compound & space group & system & method & remark & result \\
\hline
tetragonal NiSiP$_2$ & P$\bar{4}$m2 & - & GGA-PBEsol & - & density of states N(E) averaged over approximately E$_F$ ± 0.2 eV 0.393 states/eV per atom; mean Fermi velocity ⟨v$_F$⟩ 5.293 10⁵ m/s; Voigt–Reuss–Hill shear modulus 40.90 GPa; modulus of elasticity (Hill average) 110.0 GPa; elastic constant C$_{11}$ 170.7 GPa; elastic constant C$_{12}$ 62.56 GPa \\
trigonal WHfTiO$_6$ & P312 & - & r²SCAN & - & density of states N(E) averaged over approximately E$_F$ ± 0.2 eV 0.291 states/eV per atom; spin polarization near the Fermi level 99.48 %; largest local magnetic moment (spin contribution) 0.830 Bohr magnetons \\
MnP-type tungsten phosphide & Pnma & +4.5% biaxial strain in the (001) plane & SCAN & - & density of states N(E) averaged over approximately E$_F$ ± 0.2 eV 0.473 states/eV per atom \\
trigonal ordered GeS$_{0.5}$SeTe$_{0.5}$ & P3m1 & - & r²SCAN+rVV10 & - & density of states N(E) averaged over approximately E$_F$ ± 0.2 eV 0.399 states/eV per atom \\
rhombohedral ordered ScSi$_{1.5}$Ge$_{0.5}$ & R$\bar{3}$m & on the lattice of Sc2Al3Ge & HISS & doubtful & density of states N(E) averaged over approximately E$_F$ ± 0.2 eV 0.827 states/eV per atom \\
hexagonal germanium diselenide & P6$_3$mc & -4.5% biaxial strain in the (0001) plane & r²SCAN & - & density of states N(E) averaged over approximately E$_F$ ± 0.2 eV 0.225 states/eV per atom \\
orthorhombic Fe$_5$Ga & Cmmm & - & GGA-PBEsol & - & density of states N(E) averaged over approximately E$_F$ ± 0.2 eV 0.872 states/eV per atom; spin polarization near the Fermi level -10.72 %; Voigt–Reuss–Hill shear modulus 76.77 GPa; modulus of elasticity (Hill average) 202.1 GPa; largest local magnetic moment (spin contribution) 2.325 Bohr magnetons; Poisson's ratio ν$_H$ in the Hill approximation 0.316 \\
tetragonal NbAuAl$_2$ & P4/mmm & on the lattice of NbRhAl2 & r²SCAN & - & density of states N(E) averaged over approximately E$_F$ ± 0.2 eV 0.306 states/eV per atom; mean Fermi velocity ⟨v$_F$⟩ 6.349 10⁵ m/s; direction-averaged Drude plasma frequency 5.257 eV; Drude plasma frequency for light polarized in the basal plane 5.381 eV; directionally averaged resistivity–mean free path product 13.52 10⁻¹⁶ Ω m²; ρ$_{0λ}$ within the basal plane 12.47 10⁻¹⁶ Ω m² \\
CuSbS & C2/m & at 3 GPa & GGA-PBEsol & - & density of states N(E) averaged over approximately E$_F$ ± 0.2 eV 0.625 states/eV per atom \\
tetragonal TiW & P4/nmm & - & r²SCAN & - & density of states N(E) averaged over approximately E$_F$ ± 0.2 eV 1.332 states/eV per atom; mean Fermi velocity ⟨v$_F$⟩ 3.320 10⁵ m/s; direction-averaged Drude plasma frequency 5.521 eV; Drude plasma frequency for light polarized in the basal plane 5.984 eV; free-carrier plasma energy in the c direction 4.453 eV; directionally averaged resistivity–mean free path product 6.563 10⁻¹⁶ Ω m² \\
tetragonal RuCo$_2$GeSi$_2$ & P4mm & - & r²SCAN & - & density of states N(E) averaged over approximately E$_F$ ± 0.2 eV 0.218 states/eV per atom; spin polarization near the Fermi level 9.23 %; largest local magnetic moment (spin contribution) 0.985 Bohr magnetons \\
AlSb & P63/mmc & +2% biaxial strain in the (0001) plane, other dimensions held & GGA-PBEsol & - & density of states N(E) averaged over approximately E$_F$ ± 0.2 eV 0.400 states/eV per atom; mean Fermi velocity ⟨v$_F$⟩ 8.090 10⁵ m/s; average in-plane stress (tensile positive) 2.636 GPa \\
rhombohedral NaZr$_2$PTe$_2$ & R$\bar{3}$m & - & BEEF-vdW & - & density of states N(E) averaged over approximately E$_F$ ± 0.2 eV 0.298 states/eV per atom \\
hexagonal Sc$_2$Sn & P6$_3$/mmc & on the lattice of Ti2Sn & LDA+SOC & - & density of states N(E) averaged over approximately E$_F$ ± 0.2 eV 1.304 states/eV per atom \\
trigonal Hf$_2$TaS$_3$Te$_3$ & P3m1 & - & LDA & - & density of states N(E) averaged over approximately E$_F$ ± 0.2 eV 0.520 states/eV per atom \\
tetragonal ScPt$_2$Zn & I4/mmm & -2.25% uniaxial strain along [100] & HISS & - & density of states N(E) averaged over approximately E$_F$ ± 0.2 eV 0.226 states/eV per atom; mean Fermi velocity ⟨v$_F$⟩ 9.518 10⁵ m/s; strain energy 3.622 meV atom⁻¹; uniaxial stress (tension positive) -3.208 GPa \\